{"compound": "α-cristobalite SiO2(101) with 4.9 single silanols per nm²", "system": "reaction O-AlMeCl* + H2O2 → O-AlCl(OMe)* + H2O (oxidant's insertion; following O-H* + AlMe2Cl → O-AlMeCl* + CH4; the grafted Al is bonded to one O and one OH of the surface), 1.63 nm² cell", "method": "transition-state theory on r2SCAN+rVV10", "remark": "not checked against measurements; a higher saddle may lie on the way", "log10 of the number of barrier crossings per second per free site from the gas at 1 Torr and 100 °C": -2.0, "log10 of the number of barrier crossings per second per free site from the gas at 1 Torr and 200 °C": -1.4, "log10 of the number of barrier crossings per second per free site from the gas at 1 Torr and 300 °C": -0.9, "log10 of the number of barrier crossings per second per free site from the gas at 1 Torr and 400 °C": -0.5, "base-10 logarithm of the forward reaction rate constant (s⁻¹) from the adsorbed complex at 100 °C": -2.0, "base-10 logarithm of the forward reaction rate constant (s⁻¹) from the adsorbed complex at 200 °C": 1.2}
{"compound": "clean GaAs(001)-c(4×4)β", "system": "reaction NH3(g) → NH2* + H* (dissociative adsorption) at the two atoms of one dimer (bare As and bare As), the dimer is the middle one of its block, 1.28 nm² cell", "method": "transition-state theory on rev-vdW-DF2//r2SCAN+rVV10", "remark": "r2SCAN+rVV10 missed its lab check on barriers", "log10 of the number of barrier crossings per second per free site from the gas at 1 Torr, 400 °C": -11.6, "log10 of the number of barrier crossings per second per free site from the gas at 1 Torr, 550 °C": -8.9, "log10 of the number of barrier crossings per second per free site from the gas at 1 Torr, 700 °C": -7.0, "log10 of the surface reaction rate constant in s⁻¹, starting from the adsorbed state, at 400 °C": -4.5}
{"compound": "otherwise hydrogen-terminated Ge(110) surface", "system": "reaction PCl3(g) → PCl2* + Cl* (dissociative adsorption) at two bonded surface atoms (bare Ge and bare Ge), 1.36 nm² slab cell", "method": "transition-state theory on r2SCAN+rVV10", "remark": "this method missed its lab check on barriers; a lower path may exist", "log10 of the number of barrier crossings per second per free site from the gas at 1 Torr, 300 °C": 2.1, "log10 of the number of barrier crossings per second per free site from the gas at 1 Torr, 400 °C": 2.0, "log10 of the number of barrier crossings per second per free site from the gas at 1 Torr, 500 °C": 1.9, "log10 of the surface reaction rate constant in s⁻¹, starting from the adsorbed state, at 300 °C": 9.3, "log10 of the surface reaction rate constant in s⁻¹, starting from the adsorbed state, at 400 °C": 9.8, "log10 of the surface reaction rate constant in s⁻¹, starting from the adsorbed state, at 500 °C": 10.2}
{"compound": "InN(0001) with adsorbed H", "system": "reaction AlCl3(g) + H* → AlCl2* + HCl(g) (exchange with a surface group; the molecule's Cl atom bonds to the surface group's H atom, and the rest of the molecule stays on the surface) at a surface In atom, three out of four top-layer atoms carry H, 1.30 nm² simulation cell", "method": "transition-state theory on RPBE//r2SCAN+rVV10", "remark": "not checked against measurements", "log10 of the number of barrier crossings per second per free site from the gas at 1 Torr, 400 °C": -6.0, "log10 of the number of barrier crossings per second per free site from the gas at 1 Torr, 550 °C": -4.6, "log10 of the number of barrier crossings per second per free site from the gas at 1 Torr, 700 °C": -3.6, "log10 of the surface reaction rate constant in s⁻¹, starting from the adsorbed state, at 400 °C": 0.8, "log10 of the surface reaction rate constant in s⁻¹, starting from the adsorbed state, at 550 °C": 3.0, "log10 of the surface reaction rate constant in s⁻¹, starting from the adsorbed state, at 700 °C": 4.5}
{"compound": "amorphous HfO2 with 6.7 F per nm²", "system": "ligand transfer F* + Ga(CH3)3 → CH3* + GaF(CH3)2, which hands CH3 to a top Hf atom (originally bonded to 5 F and 1 O), 1.19 nm² cell", "method": "transition-state theory on ωB97M-V//r2SCAN+rVV10", "remark": "r2SCAN+rVV10 missed its lab check on barriers; a higher saddle may lie on the way; a lower path may exist; one patch of a glass that a learned potential made; the barrier may be largely the molecule's release from another site; the products lie above the transition state; the saddle may be that of another motion; the surface is metastable, as it has a lower form", "common logarithm of the reaction frequency per free site in s⁻¹ at 150 °C, gas supplied at 1 Torr": -7.7, "common logarithm of the reaction frequency per free site in s⁻¹ at 250 °C, gas supplied at 1 Torr": -6.2, "common logarithm of the reaction frequency per free site in s⁻¹ at 350 °C, gas supplied at 1 Torr": -5.1, "log10 of the surface reaction rate constant in s⁻¹ at 150 °C, from the adsorbed state": -4.3, "log10 of the surface reaction rate constant in s⁻¹ at 250 °C, from the adsorbed state": -0.8, "log10 of the surface reaction rate constant in s⁻¹ at 350 °C, from the adsorbed state": 1.6}
{"compound": "(111)-oriented iridium with a clean surface", "system": "etch step CH3Cl(g) → CH3 (on 1 Ir) + Cl (on 3 Ir) (CH3Cl breaking its C-Cl bond), lateral cell area of 1.02 nm²", "method": "transition-state theory on RPBE//r2SCAN+rVV10", "remark": "not checked against measurements; a lower path may exist", "common logarithm of the reaction frequency per free site in s⁻¹ at 25 °C, gas supplied at 1 Torr": -23.8, "common logarithm of the reaction frequency per free site in s⁻¹ at 250 °C, gas supplied at 1 Torr": -12.4, "common logarithm of the reaction frequency per free site in s⁻¹ at 600 °C, gas supplied at 1 Torr": -6.1}
{"compound": "YF3(010)", "system": "ligand transfer F* + HCl → Cl* + HF, which hands Cl to a top Y atom (originally bonded to 8 F), 1.66 nm² cell", "method": "transition-state theory on r2SCAN+rVV10", "remark": "this method missed its lab check on barriers; a lower path may exist; the products lie above the transition state", "common logarithm of the reaction frequency per free site in s⁻¹ at 150 °C, gas supplied at 1 Torr": 1.5, "common logarithm of the reaction frequency per free site in s⁻¹ at 250 °C, gas supplied at 1 Torr": 1.6, "common logarithm of the reaction frequency per free site in s⁻¹ at 350 °C, gas supplied at 1 Torr": 1.7, "log10 of the surface reaction rate constant in s⁻¹ at 150 °C, from the adsorbed state": 5.9, "log10 of the surface reaction rate constant in s⁻¹ at 250 °C, from the adsorbed state": 7.2, "log10 of the surface reaction rate constant in s⁻¹ at 350 °C, from the adsorbed state": 8.0}
{"compound": "β-Si3N4(0001) surface terminated with 6.0 F and 6.0 NH per nm²", "system": "ligand transfer F* + SiHCl(CH3)2 → Cl* + SiHF(CH3)2, which hands Cl to a top Si atom (originally bonded to 3 N and 1 F), lateral cell area of 1.50 nm²", "method": "transition-state theory on HSE06-D3(BJ)//r2SCAN+rVV10", "remark": "r2SCAN+rVV10 missed its lab check on barriers", "common logarithm of the reaction frequency per free site in s⁻¹ at 150 °C, gas supplied at 1 Torr": -21.5, "common logarithm of the reaction frequency per free site in s⁻¹ at 250 °C, gas supplied at 1 Torr": -17.4, "common logarithm of the reaction frequency per free site in s⁻¹ at 350 °C, gas supplied at 1 Torr": -14.5, "log10 of the surface reaction rate constant in s⁻¹ at 150 °C, from the adsorbed state": -15.7, "log10 of the surface reaction rate constant in s⁻¹ at 250 °C, from the adsorbed state": -10.4, "log10 of the surface reaction rate constant in s⁻¹ at 350 °C, from the adsorbed state": -6.8}
{"compound": "diamond(100)-(2×1), with one H on each dimer atom", "system": "etch step (*C)2(*CH)CH + H(g) → (*C)2CH2 + *CH• (H• breaking the C-C dimer bond), 1.01 nm² cell", "method": "transition-state theory on HSE06-D3(BJ)//r2SCAN+rVV10", "remark": "this method missed its lab check on barriers; semilocal DFT tends to lower or remove radicals' barriers", "common logarithm of the reaction frequency per free site in s⁻¹ at 25 °C, gas supplied at 1 Torr": -22.2, "common logarithm of the reaction frequency per free site in s⁻¹ at 250 °C, gas supplied at 1 Torr": -10.4, "common logarithm of the reaction frequency per free site in s⁻¹ at 600 °C, gas supplied at 1 Torr": -4.0}
{"compound": "Si(100)-(2×1), with one H on each dimer atom", "system": "etch step (*Si)2(*SiH)Si• + IF5(g) → (*Si)2(*SiH)SiF + IF4(g) (the dangling bond taking F from IF5), 1.18 nm² cell", "method": "transition-state theory on r2SCAN+rVV10", "remark": "this method missed its lab check on barriers; semilocal DFT tends to lower or remove radicals' barriers", "decadic logarithm of the barrier-crossing frequency per vacant site in s⁻¹ from the gas at 1 Torr and 25 °C": 3.7, "decadic logarithm of the barrier-crossing frequency per vacant site in s⁻¹ from the gas at 1 Torr and 250 °C": 3.1, "decadic logarithm of the barrier-crossing frequency per vacant site in s⁻¹ from the gas at 1 Torr and 600 °C": 3.0, "log10 k (k in s⁻¹, reaction from the adsorbed state, 25 °C)": 10.1, "log10 k (k in s⁻¹, reaction from the adsorbed state, 250 °C)": 11.5, "log10 k (k in s⁻¹, reaction from the adsorbed state, 600 °C)": 12.3}
{"compound": "(0001)-oriented rhenium with a clean surface", "system": "etch step CHF3(g) → CHF2 (on 3 Re) + F (on 1 Re) (CHF3 breaking its C-F bond), lateral cell area of 1.05 nm²", "method": "transition-state theory on r2SCAN+rVV10", "remark": "not checked against measurements; a lower path may exist", "common logarithm of the reaction frequency per free site in s⁻¹ at 25 °C, gas supplied at 1 Torr": -15.9, "common logarithm of the reaction frequency per free site in s⁻¹ at 250 °C, gas supplied at 1 Torr": -7.2, "common logarithm of the reaction frequency per free site in s⁻¹ at 600 °C, gas supplied at 1 Torr": -2.3, "log10 of the surface reaction rate constant in s⁻¹ at 25 °C, from the adsorbed state": -9.6, "log10 of the surface reaction rate constant in s⁻¹ at 250 °C, from the adsorbed state": 0.5, "log10 of the surface reaction rate constant in s⁻¹ at 600 °C, from the adsorbed state": 6.0}
{"compound": "clean (110) surface of GaAs", "system": "reaction PH3(g) → PH2* + H* (dissociative adsorption; PH2 goes to the In atom and H to the As atom) at two bonded surface atoms (bare In and bare As), 1.35 nm² slab cell", "method": "transition-state theory on r2SCAN+rVV10", "remark": "this method missed its lab check on barriers", "log10 of the number of barrier crossings per second per free site from the gas at 1 Torr, 400 °C": -2.8, "log10 of the number of barrier crossings per second per free site from the gas at 1 Torr, 550 °C": -1.7, "log10 of the number of barrier crossings per second per free site from the gas at 1 Torr, 700 °C": -1.0}
{"compound": "Si0.5Ge0.5(100)-(2×1), with one F on each dimer atom", "system": "etch step (*Ge)GeF3 + HF(g) → *GeH + GeF4(g) (HF breaking the last Ge-Ge back bond; once the site has reacted with 2 F2), 1.22 nm² cell", "method": "transition-state theory on RPBE//r2SCAN+rVV10", "remark": "r2SCAN+rVV10 missed its lab check on barriers; one random arrangement of the alloy", "common logarithm of the reaction frequency per free site in s⁻¹ at 25 °C, gas supplied at 1 Torr": -30.2, "common logarithm of the reaction frequency per free site in s⁻¹ at 250 °C, gas supplied at 1 Torr": -16.2, "common logarithm of the reaction frequency per free site in s⁻¹ at 600 °C, gas supplied at 1 Torr": -8.7}
{"compound": "bare Pt(111) facet", "system": "reaction NH3 → NH2* + H* (dissociative adsorption), 1.07 nm² slab cell", "method": "transition-state theory on RPBE//r2SCAN+rVV10", "remark": "r2SCAN+rVV10 missed its lab check on barriers; its electronic state is in doubt", "log10 of the number of barrier crossings per second per free site from the gas at 1 Torr, 300 °C": -3.8, "log10 of the number of barrier crossings per second per free site from the gas at 1 Torr, 400 °C": -2.8, "log10 of the surface reaction rate constant in s⁻¹, starting from the adsorbed state, at 100 °C": -3.4, "log10 of the surface reaction rate constant in s⁻¹, starting from the adsorbed state, at 200 °C": 0.0, "log10 of the surface reaction rate constant in s⁻¹, starting from the adsorbed state, at 300 °C": 2.2, "log10 of the surface reaction rate constant in s⁻¹, starting from the adsorbed state, at 400 °C": 3.8}
{"compound": "(-111)-oriented β-ZrF4 surface", "system": "ligand transfer F* + AlCl(CH3)2 → CH3* + AlFCl(CH3), which hands CH3 to a top Zr atom (originally bonded to 6 F), lateral cell area of 1.80 nm²", "method": "transition-state theory on ωB97M-V//r2SCAN+rVV10", "remark": "r2SCAN+rVV10 missed its lab check on barriers; a higher saddle may lie on the way; a lower path may exist; the barrier may be largely the molecule's release from another site; the products lie above the transition state", "common logarithm of the reaction frequency per free site in s⁻¹ at 350 °C, gas supplied at 1 Torr": 4.5, "log10 of the surface reaction rate constant in s⁻¹ at 150 °C, from the adsorbed state": 6.6, "log10 of the surface reaction rate constant in s⁻¹ at 250 °C, from the adsorbed state": 7.5, "log10 of the surface reaction rate constant in s⁻¹ at 350 °C, from the adsorbed state": 8.2}
{"compound": "hydroxylated wz-ZnO(10-10) surface bearing 3.0 terminal and 3.0 bridging OH plus 3.0 H2O per nm²", "system": "reaction O-H* + GaMe3 → O-GaMe2* + CH4 (first ligand exchange), 1.34 nm² slab cell", "method": "transition-state theory on HSE06-D3(BJ)//r2SCAN+rVV10", "remark": "r2SCAN+rVV10 missed its lab check on barriers", "log10 of the number of barrier crossings per second per free site from the gas at 1 Torr, 100 °C": 3.4, "log10 of the number of barrier crossings per second per free site from the gas at 1 Torr, 200 °C": 2.7, "log10 of the number of barrier crossings per second per free site from the gas at 1 Torr, 300 °C": 2.3, "log10 of the number of barrier crossings per second per free site from the gas at 1 Torr, 400 °C": 2.0, "log10 of the surface reaction rate constant in s⁻¹, starting from the adsorbed state, at 100 °C": 3.9, "log10 of the surface reaction rate constant in s⁻¹, starting from the adsorbed state, at 200 °C": 5.8}
{"compound": "clean InAs(001)-β2(2×4)", "system": "reaction CCl4(g) → CCl3* + Cl* (dissociative adsorption; CCl3 goes to the As atom and Cl to the In atom) at a threefold atom at the trench's edge and the dimer atom that it bears (bare In and bare As), 2.96 nm² slab cell", "method": "transition-state theory on HSE06-D3(BJ)//r2SCAN+rVV10", "remark": "r2SCAN+rVV10 missed its lab check on barriers; its electronic state is in doubt", "log10 of the number of barrier crossings per second per free site from the gas at 1 Torr, 400 °C": 1.0, "log10 of the number of barrier crossings per second per free site from the gas at 1 Torr, 550 °C": 1.4, "log10 of the number of barrier crossings per second per free site from the gas at 1 Torr, 700 °C": 1.6, "log10 of the surface reaction rate constant in s⁻¹, starting from the adsorbed state, at 400 °C": 7.1, "log10 of the surface reaction rate constant in s⁻¹, starting from the adsorbed state, at 550 °C": 8.1, "log10 of the surface reaction rate constant in s⁻¹, starting from the adsorbed state, at 700 °C": 8.9}
{"compound": "bare rutile TiO2(110)", "system": "etch step NF3(g) → 2 F (each on 1 Ti) + NF (on 1 O), with the surface's Ti-O parted (NF3 breaking its N-F bond), 1.15 nm² cell", "method": "transition-state theory on RPBE//r2SCAN+rVV10", "remark": "not checked against measurements; sensitive to the slab's thickness", "common logarithm of the reaction frequency per free site in s⁻¹ at 25 °C, gas supplied at 1 Torr": -15.0, "common logarithm of the reaction frequency per free site in s⁻¹ at 250 °C, gas supplied at 1 Torr": -7.8, "common logarithm of the reaction frequency per free site in s⁻¹ at 600 °C, gas supplied at 1 Torr": -3.8}
{"compound": "bare β-Ga2O3(010)", "system": "etch step CF3I(g) → CF3 (on 1 O) + I (on 2 Ga), with the surface's Ga-O formed, and Ga-O and Ga-O parted (CF3I breaking its C-I bond), 1.37 nm² cell", "method": "transition-state theory on RPBE//r2SCAN+rVV10", "remark": "not checked against measurements; the surface is metastable, as it has a lower form", "decadic logarithm of the barrier-crossing frequency per vacant site in s⁻¹ from the gas at 1 Torr and 250 °C": -14.5, "decadic logarithm of the barrier-crossing frequency per vacant site in s⁻¹ from the gas at 1 Torr and 600 °C": -8.0, "log10 k (k in s⁻¹, reaction from the adsorbed state, 25 °C)": -16.4, "log10 k (k in s⁻¹, reaction from the adsorbed state, 250 °C)": -4.0}
{"compound": "clean GaP(110) slab", "system": "etch step CH3Cl(g) → CH3 (on 1 P) + Cl (on 1 Ga) (CH3Cl breaking its C-Cl bond), lateral cell area of 1.25 nm²", "method": "transition-state theory on RPBE//r2SCAN+rVV10", "remark": "not checked against measurements", "common logarithm of the reaction frequency per free site in s⁻¹ at 25 °C, gas supplied at 1 Torr": -14.0, "common logarithm of the reaction frequency per free site in s⁻¹ at 250 °C, gas supplied at 1 Torr": -7.3, "common logarithm of the reaction frequency per free site in s⁻¹ at 600 °C, gas supplied at 1 Torr": -3.4}
{"compound": "H-covered GaN(0001) with a 2×2 N-adatom reconstruction", "system": "reaction Zn(C2H5)2(g) + H* → ZnC2H5* + C2H6(g) (exchange with a surface group; the molecule's C atom bonds to the surface group's H atom, and the rest of the molecule stays on the surface) at a surface N adatom, 1.05 nm² slab cell", "method": "transition-state theory on rev-vdW-DF2//r2SCAN+rVV10", "remark": "not checked against measurements; a lower path may exist", "log10 of the number of barrier crossings per second per free site from the gas at 1 Torr, 700 °C": -3.0, "log10 of the number of barrier crossings per second per free site from the gas at 1 Torr, 900 °C": -2.1, "log10 of the number of barrier crossings per second per free site from the gas at 1 Torr, 1100 °C": -1.4, "log10 of the surface reaction rate constant in s⁻¹, starting from the adsorbed state, at 700 °C": 6.3, "log10 of the surface reaction rate constant in s⁻¹, starting from the adsorbed state, at 900 °C": 7.5, "log10 of the surface reaction rate constant in s⁻¹, starting from the adsorbed state, at 1100 °C": 8.3}
{"compound": "fluorine-terminated rutile SnO2(110), terminal F 4.7 nm⁻², bridging F 4.7 nm⁻²", "system": "etch step *SnF2 + HCl(g) → *SnF2-Cl + H (on 1 O) (HCl splitting its H-Cl bond), site Sn initially bonded to O at 2.02, 2.02, 2.03, 2.03 Å and F at 2.08, 2.08 Å, 1.29 nm² cell", "method": "transition-state theory on rev-vdW-DF2//r2SCAN+rVV10", "remark": "not checked against measurements; sensitive to the slab's thickness", "decadic logarithm of the barrier-crossing frequency per vacant site in s⁻¹ from the gas at 1 Torr and 25 °C": -15.7, "decadic logarithm of the barrier-crossing frequency per vacant site in s⁻¹ from the gas at 1 Torr and 250 °C": -8.1, "decadic logarithm of the barrier-crossing frequency per vacant site in s⁻¹ from the gas at 1 Torr and 600 °C": -3.9}
{"compound": "amorphous Al2O3 film surface carrying 7.2 fluorine atoms per nm²", "system": "ligand transfer F* + NbCl5 → Cl* + NbFCl4, which hands Cl to a top Al atom (originally bonded to 2 O and 2 F), lateral cell area of 1.11 nm²", "method": "transition-state theory on rev-vdW-DF2//r2SCAN+rVV10", "remark": "r2SCAN+rVV10 missed its lab check on barriers; a higher saddle may lie on the way; one patch of a glass that a learned potential made; the products lie above the transition state; the surface is metastable, as it has a lower form", "common logarithm of the reaction frequency per free site in s⁻¹ at 250 °C, gas supplied at 1 Torr": 3.9, "common logarithm of the reaction frequency per free site in s⁻¹ at 350 °C, gas supplied at 1 Torr": 3.3, "log10 of the surface reaction rate constant in s⁻¹ at 150 °C, from the adsorbed state": 5.3, "log10 of the surface reaction rate constant in s⁻¹ at 250 °C, from the adsorbed state": 6.7, "log10 of the surface reaction rate constant in s⁻¹ at 350 °C, from the adsorbed state": 7.7}
{"compound": "clean (10-10) surface of GaN", "system": "reaction Ga(CH3)3(g) → Ga(CH3)2* + CH3* (dissociative adsorption; Ga(CH3)2 goes to the N atom and CH3 to the B atom) at two bonded surface atoms (bare B and bare N), 1.32 nm² slab cell", "method": "transition-state theory on r2SCAN+rVV10", "remark": "this method missed its lab check on barriers", "log10 of the number of barrier crossings per second per free site from the gas at 1 Torr, 700 °C": 1.4, "log10 of the number of barrier crossings per second per free site from the gas at 1 Torr, 900 °C": 1.0, "log10 of the number of barrier crossings per second per free site from the gas at 1 Torr, 1100 °C": 0.8, "log10 of the surface reaction rate constant in s⁻¹, starting from the adsorbed state, at 700 °C": 7.8, "log10 of the surface reaction rate constant in s⁻¹, starting from the adsorbed state, at 900 °C": 8.6, "log10 of the surface reaction rate constant in s⁻¹, starting from the adsorbed state, at 1100 °C": 9.1}